Computed values

DFT (LDA) predicts that Ti3NbCu2 in P4/mmm, no. 123 (at the lattice parameters of Ti3NbPd2) has an electronic DOS in a window of about ±0.2 eV centered on the Fermi energy of 1.459 states/eV per atom, a DOS spin polarization near EF of 4.34 % and a largest local spin magnetic moment μ_spin of 0.481 μB.

vdW-DF-cx predicts that ScTa5 in Cmmm, no. 65 has an electronic DOS in a window of about ±0.2 eV centered on the Fermi energy of 1.495 states/eV per atom.

vdW-DF-cx predicts that CoNiAgIr in Pmm2, no. 25 (+1% strain applied along the [010] axis) has an electronic DOS in a window of about ±0.2 eV centered on the Fermi energy of 1.420 states/eV per atom, a Fermi-surface average of vF of 2.005 10⁵ m/s, a DOS spin polarization near EF of -44.91 % and a largest local spin magnetic moment μ_spin of 1.637 μB.

hybrid DFT (HSE06) gives SrRhZn in P-6m2, no. 187 an electronic DOS in a window of about ±0.2 eV centered on the Fermi energy of 0.296 states/eV per atom, a Fermi-surface average of vF of 8.704 10⁵ m/s, a Hill-averaged shear modulus GH of 23.71 GPa, a Hill-averaged Young's modulus of 62.70 GPa, an elastic constant C11 of 110.8 GPa and an elastic constant C12 of 69.08 GPa.

HSE12s gives V2CuCS2 in P3m1, no. 156 an electronic DOS in a window of about ±0.2 eV centered on the Fermi energy of 0.275 states/eV per atom.

DFT (LDA) gives WTi2Pt in P4/mmm an electronic DOS in a window of about ±0.2 eV centered on the Fermi energy of 0.603 states/eV per atom, a Fermi-surface average of vF of 4.045 10⁵ m/s, a Hill-averaged shear modulus GH of 90.60 GPa, a Hill-averaged Young's modulus of 240.4 GPa, an elastic constant C11 of 341.3 GPa and an elastic constant C12 of 172.2 GPa.

DFT (r2SCAN) predicts that ordered Mo0.625W0.375 in P4/mmm, no. 123 has an electronic DOS in a window of about ±0.2 eV centered on the Fermi energy of 0.458 states/eV per atom.

DFT (LDA) gives V4NiPd in Cmmm, no. 65 (biaxial ε∥ = +1.5%, (001) plane) an electronic DOS in a window of about ±0.2 eV centered on the Fermi energy of 1.082 states/eV per atom.

SCAN+rVV10 gives Ga5PAsSb3 in R3m (on the lattice of Al5PAsSb3) an electronic DOS in a window of about ±0.2 eV centered on the Fermi energy of 0.032 states/eV per atom.

SOGGA predicts that Ir2AgZn3 in Cmmm, no. 65 has an electronic DOS in a window of about ±0.2 eV centered on the Fermi energy of 0.200 states/eV per atom.

DFT (r2SCAN) gives Ta2RuRh in Fm-3m, no. 225 an electronic DOS in a window of about ±0.2 eV centered on the Fermi energy of 1.373 states/eV per atom, a Fermi-surface average of vF of 3.375 10⁵ m/s, a ħω_p (directional average) of 5.848 eV and a product of resistivity and electron mean free path, averaged over directions of 5.990 10⁻¹⁶ Ω m².

HSE12s predicts that NbRuMo2 in Imm2 has an electronic DOS in a window of about ±0.2 eV centered on the Fermi energy of 0.668 states/eV per atom and a Fermi-surface average of vF of 5.233 10⁵ m/s.

mBEEF predicts that Ti2S in P63/mmc (on the lattice of Hf2S) has an electronic DOS in a window of about ±0.2 eV centered on the Fermi energy of 0.898 states/eV per atom.

AM05 predicts that cadmium tin nitride in R-3m, no. 166 has an electronic DOS in a window of about ±0.2 eV centered on the Fermi energy of 0.073 states/eV per atom.

DFT (PBEsol) predicts that Hf3Cu2Zn in P4/mmm, no. 123 has an electronic DOS in a window of about ±0.2 eV centered on the Fermi energy of 1.105 states/eV per atom, a DOS spin polarization near EF of -3.68 % and a largest local spin magnetic moment μ_spin of 0.268 μB.

BLYP predicts that RuAl3 in Cmcm, no. 63 (at the lattice parameters of NiAl3) has an electronic DOS in a window of about ±0.2 eV centered on the Fermi energy of 0.393 states/eV per atom.

SG4 gives Al5Si in Cmmm, no. 65 an electronic DOS in a window of about ±0.2 eV centered on the Fermi energy of 0.412 states/eV per atom.

DFT (PBEsol) predicts that niobium in Fddd, no. 70 (pressure: 6 GPa) has an electronic DOS in a window of about ±0.2 eV centered on the Fermi energy of 1.063 states/eV per atom and a Fermi-surface average of vF of 5.854 10⁵ m/s.

OFR2 predicts that Ti2Hf2CN3 in Imm2, no. 44 has an electronic DOS in a window of about ±0.2 eV centered on the Fermi energy of 0.329 states/eV per atom.

MS0 predicts that Mg6Al2N in Fm-3m, no. 225 (at the lattice parameters of Mg6In2N) has an electronic DOS in a window of about ±0.2 eV centered on the Fermi energy of 0.449 states/eV per atom.

TM gives TiAgB in Cmcm an electronic DOS in a window of about ±0.2 eV centered on the Fermi energy of 0.404 states/eV per atom.

PBEsol+SOC predicts that CoPtB2 in Amm2 has an electronic DOS in a window of about ±0.2 eV centered on the Fermi energy of 0.437 states/eV per atom.

mBEEF gives InGa2NAs2 in Imm2, no. 44 an electronic DOS in a window of about ±0.2 eV centered on the Fermi energy of 0.044 states/eV per atom.

TM gives HfTiCu in I4mm, no. 107 an electronic DOS in a window of about ±0.2 eV centered on the Fermi energy of 0.568 states/eV per atom and a Fermi-surface average of vF of 3.188 10⁵ m/s.

DFT (PBEsol) gives Gd3GaO in Pm-3m, no. 221 (-3.6% strain applied along the [001] axis) (remark: not the ground state) an electronic DOS in a window of about ±0.2 eV centered on the Fermi energy of 0.963 states/eV per atom, a DOS spin polarization near EF of -47.47 %, a largest local spin magnetic moment μ_spin of 6.901 μB, an energy relative to the unstrained structure of 14.63 meV/atom and an axial stress under uniaxial loading (tensile positive) of -6.554 GPa.

rVV10 gives Sn3S2Te4 in P3m1, no. 156 (at the lattice parameters of Zr3S2Te4) an electronic DOS in a window of about ±0.2 eV centered on the Fermi energy of 0.614 states/eV per atom.

hybrid DFT (HSE06) predicts that ZrHfNbN3 in P3m1 (-0.75% biaxial strain in the (0001) plane) has an electronic DOS in a window of about ±0.2 eV centered on the Fermi energy of 0.275 states/eV per atom, an energy relative to the unstrained structure of 2.219 meV/atom and an average in-plane normal stress (+ tensile, − compressive) of -4.024 GPa.

DFT (LDA) gives YZr2Ni in P4mm an electronic DOS in a window of about ±0.2 eV centered on the Fermi energy of 1.080 states/eV per atom and a Fermi-surface average of vF of 2.872 10⁵ m/s.

hybrid DFT (HSE06) predicts that InSi5 in P4/mmm (on the lattice of InAl5) has an electronic DOS in a window of about ±0.2 eV centered on the Fermi energy of 0.454 states/eV per atom.

hybrid DFT (HSE06) gives MgMoAu2 in P4/mmm, no. 123 (remark: doubtful) an electronic DOS in a window of about ±0.2 eV centered on the Fermi energy of 0.333 states/eV per atom.

DFT (r2SCAN) gives Ba2MgInZn2Ga4 in C222 (-1.5% biaxial strain in the (001) plane) (remark: doubtful) an electronic DOS in a window of about ±0.2 eV centered on the Fermi energy of 0.402 states/eV per atom.

DFT (PBEsol) gives SrRhSi in P4/nmm, no. 129 an electronic DOS in a window of about ±0.2 eV centered on the Fermi energy of 0.510 states/eV per atom, a Hill-averaged shear modulus GH of 32.66 GPa, a Hill-averaged Young's modulus of 76.78 GPa, an elastic constant C11 of 138.1 GPa, an elastic constant C12 of 51.67 GPa and an elastic constant C13 of 19.50 GPa.